According to r²SCAN+rVV10 with HSE06 band edges, an orthorhombic Pd3S(001)/monoclinic ZrSe3(001) Schottky contact (remark: this method failed a lab check: a barrier's change between two metals on one substrate) has an n-type Schottky barrier height of 0.17 eV and a p-type Schottky barrier height of 0.78 eV.
According to r²SCAN+rVV10, P63/mmc La(0001) on Pm-3m NiAl(110) has a work of separation of 2.58 J m⁻², a shortest interatomic distance across the interface of 2.77 angstrom and a work function difference (film minus the substrate) of -1.52 eV.
According to HSE06 + spin-orbit coupling, the In0.4375Al0.5625As0.9375P0.0625/In0.375Ga0.625P heterojunction on a (001) GaP0.5625Sb0.4375 substrate has a conduction-band offset (second layer minus the first layer) of -0.054 eV, a valence-band offset (first layer minus the second layer) of 0.098 eV, a calculated energy gap of the first layer of 1.706 eV and a calculated energy gap of the second layer of 1.750 eV.
According to r²SCAN with hybrid band edges, amorphous Hf1O1.71N0.19 on monolayer WS2 (remark: a learned potential made the glass; this method failed its lab check) has a conduction band offset (insulator relative to the semiconductor) of 1.936 eV and a valence band offset (hole barrier) of 1.269 eV.
According to HSE06 + spin-orbit coupling, the Cd0.625Mg0.375Se/ZnTe heterojunction on a (001) ZnTe substrate has a conduction-band offset (second layer minus the first layer) of 0.987 eV, a valence-band offset (first layer minus the second layer) of -1.057 eV, a calculated energy gap of the first layer of 2.059 eV and a calculated energy gap of the second layer of 1.989 eV.
According to HSE06 + spin-orbit coupling, the In0.4375Ga0.5625As0.5P0.5/In0.25Ga0.75As0.375P0.625 heterojunction on a (001) GaAs substrate has a conduction-band offset (second layer minus the first layer) of 0.184 eV, a valence-band offset (first layer minus the second layer) of 0.098 eV, a calculated energy gap of the first layer of 1.352 eV and a calculated energy gap of the second layer of 1.634 eV.
At the r²SCAN with hybrid band edges level, the interface between a-B0.7Sc0.3O0.91N0.39 and 4H-SiC (remark: a learned potential made the glass; this method failed a lab check: barrier for electrons) shows a conduction band offset (insulator relative to the semiconductor) of 1.68 eV.
According to r²SCAN+rVV10, Ir(111) on LaGaO3(120) (orthorhombic perovskite structure) (remark: this method failed a lab check: a work of adhesion's change between two substrates) has a work of separation of 1.51 J m⁻², an adhesion work (no more than twice the surface energy of the metal) of 1.51 J m⁻² and a contact angle of 119 degrees.
At the HSE06 + spin-orbit coupling level, the Al0.25Ga0.75N/AlN heterojunction on a (0001) AlN substrate shows a conduction-band offset (second layer minus the first layer) of 1.139 eV, a calculated energy gap of the first layer of 3.856 eV and a calculated energy gap of the second layer of 5.636 eV.
According to HSE06 + spin-orbit coupling, Al0.25Ga0.75As/In0.4375Al0.5625P on GaAs(110) has a conduction-band offset (second layer minus the first layer) of -0.085 eV, a valence-band offset (first layer minus the second layer) of 0.658 eV, a calculated energy gap of the first layer of 1.624 eV and a calculated energy gap of the second layer of 2.196 eV.
According to r²SCAN with HSE06 band edges, the β-Ga2O3(100)–ErS interface (remark: this method failed its lab check; 4f levels left out) has an n-type Schottky barrier height of 0.18 eV and a p-type Schottky barrier height of 4.00 eV.
At the r²SCAN+rVV10 level, Cr(110)/TiO2-terminated SrTiO3(001) (remark: this method failed a lab check: a work of adhesion's change between two substrates) shows a work of separation of 1.91 J m⁻², an adhesion work (no more than twice the surface energy of the metal) of 1.91 J m⁻² and a contact angle of 113 degrees.
At the r2SCAN meta-GGA level, the Si(110)–ZrSi interface, with interfacial S shows an energy per unit interface area of 1.09 J m⁻².
At the r2SCAN meta-GGA level, Ag3In on GaAs(110) shows an energy per unit interface area of 0.74 J m⁻².
At the r²SCAN with HSE06 band edges level, Mo2B on ZnTe(001) (remark: this method failed its lab check) shows an n-type Schottky barrier height of 1.65 eV and a p-type Schottky barrier height of 0.31 eV.
According to r²SCAN+rVV10 with HSE06 band edges, Pt(001)/MgGa2O4(001) has an n-type Schottky barrier height of 2.19 eV.